Task: estimate the r2SCAN meta-GGA result for hexagonal ZrTiSbAs (P-6m2).
Answer: Ti–As nearest-neighbor distance 2.56 Å, Zr–As nearest-neighbor distance 2.68 Å, Ti–Sb nearest-neighbor distance 2.84 Å and Zr–Sb nearest-neighbor distance 2.95 Å

Q: What does r2SCAN meta-GGA give for Ba3SnNb2O9 (P-3m1)?
A: The Nb–O nearest-neighbor distance is 1.90 Å, the Sn–O nearest-neighbor distance is 2.38 Å and the Ba–O nearest-neighbor distance is 2.88 Å.